{"compound": "Pt3 cluster adsorbed on the bare TiN(111) surface with Ti termination", "system": "minimum-energy configuration found, non-reacted with the surface", "method": "r²SCAN+rVV10", "remark": "this method missed its lab check; the program warned about an electronic state; the slab's magnetism may be an artefact", "E_b/n relative to isolated adatoms (positive = attractive) [eV]": 0.10, "single-atom removal energy, referenced to an isolated adatom on the surface [eV]": 0.20, "energy per atom relative to the bulk metal [eV]": -1.11, "average binding energy per atom of the supported cluster, free-atom reference (positive = bound) [eV]": 7.22}
{"compound": "2-atom Rh cluster on the clean buckled-dimer Si(100)-p(2×2) surface", "system": "energetically lowest form found, including reactive binding to the surface", "method": "rev-vdW-DF2", "remark": "the same calculation in r2SCAN+rVV10 missed its lab check; an atom lies within the surface; includes the cost of raising sunken adatoms to the surface; it reacts with the surface, and a lower structure may well be missing", "E_b/n relative to isolated adatoms (positive = attractive) [eV]": 0.18}
{"compound": "iron cluster containing 3 atoms, supported on ruthenium(0001)", "system": "minimum-energy configuration found, non-reacted with the surface", "method": "r²SCAN+rVV10", "remark": "this method missed its lab check; its magnetic state differs between methods", "E_b/n relative to isolated adatoms (positive = attractive) [eV]": 0.11, "single-atom removal energy, referenced to an isolated adatom on the surface [eV]": 0.27, "energy per atom relative to the bulk metal [eV]": 0.41, "average binding energy per atom of the supported cluster, free-atom reference (positive = bound) [eV]": 4.48}
{"compound": "Ru5 cluster on freestanding monolayer MoS2 with one in 16 top S atoms missing", "system": "minimum-energy configuration found, non-reacted with the surface", "method": "r²SCAN+rVV10", "remark": "this method missed its lab check; each separated part has a vacancy of its own", "E_b/n relative to isolated adatoms (positive = attractive) [eV]": -0.42, "fragmentation energy, N → 3 + 2 atoms, both fragments adsorbed [eV]": 0.45}